AgGaSnS4 in I-4
functional: DFT-PBEsol
electron band mass: 0.20 mₑ

Ca2In2I3Cl3 in Cm
functional: vdW-DF-cx
electron band mass: 3.36 mₑ